compound & system & method & remark & result \\
\hline
(1̄11) facet of monoclinic HfO₂, bare before replacement of O by 2 F at 5.3 nm⁻² & recoil ejection of HfF from the surface, simulated at 0 K in a 1.31 nm² cell, one trajectory: HfF (3 Hf-O and 4 Hf-F bonds to the surface, Hf 1.86 Å below the highest atom) kicked as a whole along the outward normal with 20.54 eV, the departing fragment being the kicked atoms plus any ligands held on them, less any that have broken away & r2SCAN molecular dynamics & may be off, as the trajectory didn't conserve energy well & rise of the departing fragment at a time of 13.13 fs 0.58 Å; rise of the departing fragment at a time of 23.66 fs 1.03 Å; rise of the departing fragment at a time of 37.04 fs 1.55 Å; rise of the departing fragment at a time of 51.36 fs 2.04 Å; rise of the departing fragment at a time of 68.49 fs 2.53 Å; rise of the departing fragment at a time of 88.5 fs 3.02 Å \\
α-cristobalite SiO2(101) with 4.9 single silanols per nm² & reaction O-SnBr3* + H2O → O-SnBr2(OH)* + HBr (co-reactant's ligand exchange; following O-H* + SnBr4 → O-SnBr3* + HBr; the grafted Sn is bonded to one O of the surface), 1.63 nm² cell & transition-state theory on RPBE//r2SCAN+rVV10 & r2SCAN+rVV10 missed its lab check on barriers & lg(k/s⁻¹) for passage over the barrier from the adsorbed state at 300 °C 4.1; lg(k/s⁻¹) for passage over the barrier from the adsorbed state at 400 °C 5.3 \\